Simulation summary

The (110) surface of Sc<sub>4</sub>PdAg<sub>3</sub> (No. 123) (7.1 Å slab) was studied in DFT (PBEsol), where its surface energy equals 1.30 J/m².
Within rev-vdW-DF2, the (100) surface of CaPt<sub>2</sub>GaSi (No. 129) (8.3 Å slab) (remark: doubtful: it includes the strain energy of another functional's geometry) is found to have a surface energy of 1.21 J/m².